silicon strontium aluminum oxide glass (Sr/(Si+Sr+Al) = 0.35, Al/(Si+Sr+Al) = 0.13) by r2SCAN+rVV10 (remark: a learned potential made the glass) → density 3.220 g/cm³, Young's modulus 62.2 GPa, mean coordination of the cations 4.99, mean bond length 2.102 Å, formation energy -3.17 eV/atom
amorphous Hf82Y10La8 oxide by r2SCAN+rVV10 (remark: a learned potential made the glass) → density 8.810 g/cm³, Young's modulus 139 GPa, mean coordination of the cations 6.48, mean bond length 2.168 Å, formation energy -3.76 eV/atom
indium germanium tin silicon oxide glass (Ge/(In+Ge+Sn+Si) = 0.22, Sn/(In+Ge+Sn+Si) = 0.19, Si/(In+Ge+Sn+Si) = 0.16) by r2SCAN+rVV10 (remark: a learned potential made the glass) → density 5.536 g/cm³, Young's modulus 95.8 GPa, mean coordination of the cations 5.18, mean bond length 2.003 Å, formation energy -1.96 eV/atom
Se-As-Ge glass (34 at.% As and 27 at.% Ge, balance Se) by DFT (r2SCAN) (remark: a learned potential made the glass) → static dielectric constant 14.4
LaSiON glass (25.2 at.% La, 16.8 at.% Si, 30.7 at.% O and 27.2 at.% N) by DFT (r2SCAN) (remark: a learned potential made the glass) → static dielectric constant 20.3
amorphous Si84Ba6B5La5 oxynitride with 22% N by r2SCAN with HSE06's shift (remark: a learned potential made the glass) → refractive index at 633 nm 1.650
silicon calcium sodium magnesium oxide glass (Ca/(Si+Ca+Na+Mg) = 0.31, Na/(Si+Ca+Na+Mg) = 0.1, Mg/(Si+Ca+Na+Mg) = 0.09) by DFT (r2SCAN) (remark: a learned potential made the glass) → static dielectric constant 8.01
Si-H-N-O glass (36 at.% H, 19 at.% N and 5 at.% O, balance Si, 2.348 g/cc) by r2SCAN+rVV10 (remark: a learned potential made the glass) → Young's modulus 103 GPa, mean bond length 1.922 Å, formation energy -0.468 eV/atom, pressure 5.6 GPa
HfSiZrON glass (29 at.% Hf, 5.7 at.% Si, 3 at.% Zr, 36.1 at.% O and 26.2 at.% N) by DFT (r2SCAN) (remark: a learned potential made the glass) → static dielectric constant 22.0
amorphous C54Si46 at 2.572 g/cm³ by r2SCAN+rVV10 (remark: a learned potential made the glass) → Young's modulus 246 GPa, mean bond length 1.911 Å, formation energy 0.283 eV/atom, pressure -13 GPa
strontium aluminum silicon oxide glass (Al/(Sr+Al+Si) = 0.28, Si/(Sr+Al+Si) = 0.22) by DFT (r2SCAN) (remark: a learned potential made the glass) → formation energy -3.179 eV/atom
silicon boron oxide glass (B/(Si+B) = 0.4) by r2SCAN with HSE06's shift (remark: a learned potential made the glass) → calculated Tauc gap 8.31 eV, refractive index at 633 nm 1.466
amorphous Al52Ba25P23 oxide by DFT (r2SCAN) (remark: a learned potential made the glass) → static dielectric constant 8.86
amorphous Al72Sr17Si11 oxide by DFT (r2SCAN) (remark: a learned potential made the glass) → static dielectric constant 8.78
amorphous In53Sn34Ga13 oxide by DFT (r2SCAN) (remark: a learned potential made the glass) → static dielectric constant 15.3
silicon boron aluminum oxide glass (B/(Si+B+Al) = 0.27, Al/(Si+B+Al) = 0.26) by r2SCAN+rVV10 (remark: a learned potential made the glass) → density 2.224 g/cm³, Young's modulus 60.1 GPa, mean coordination of the cations 3.77, mean bond length 1.604 Å, formation energy -2.89 eV/atom
HfZrON glass (35.9 at.% Hf, 2.3 at.% Zr, 32.8 at.% O and 29.1 at.% N) by DFT (r2SCAN) (remark: a learned potential made the glass) → static dielectric constant 25.9
tin indium aluminum gallium oxide glass (In/(Sn+In+Al+Ga) = 0.18, Al/(Sn+In+Al+Ga) = 0.06, Ga/(Sn+In+Al+Ga) = 0.06) by DFT (r2SCAN) (remark: a learned potential made the glass) → static dielectric constant 14.1
amorphous Al79Nb21 oxide by DFT (r2SCAN) (remark: a learned potential made the glass) → static dielectric constant 11.8
lanthanum zirconium tellurium oxide glass (La/(La+Zr+Te) = 0.32, Zr/(La+Zr+Te) = 0.07) by r2SCAN with HSE06's shift (remark: a learned potential made the glass) → calculated Tauc gap 3.83 eV, refractive index at 633 nm 2.088
Te-Ge-Se glass (33 at.% Ge and 29 at.% Se, balance Te) by r2SCAN with HSE06's shift (remark: a learned potential made the glass; this method failed a lab check: Tauc gap, between like materials) → calculated Tauc gap 0.912 eV
amorphous Ta59Bi41 oxide by r2SCAN with HSE06's shift (remark: a learned potential made the glass) → calculated Tauc gap 4.00 eV, refractive index at 633 nm 2.276
indium zinc zirconium hafnium oxide glass (Zn/(In+Zn+Zr+Hf) = 0.3, Zr/(In+Zn+Zr+Hf) = 0.23, Hf/(In+Zn+Zr+Hf) = 0.15) by DFT (r2SCAN) (remark: a learned potential made the glass) → static dielectric constant 19.1
amorphous Al72Sr17Si11 oxynitride with 45% N by r2SCAN+rVV10 (remark: a learned potential made the glass) → density 3.338 g/cm³, Young's modulus 144 GPa, mean coordination of the cations 4.48, mean bond length 2.019 Å, formation energy -2.32 eV/atom